Q: What does PBEsol give for monoclinic CrMoAs4 (P2, monoclinic)?
A: The average As-site bond length (6 nearest neighbors) is 2.670 angstrom.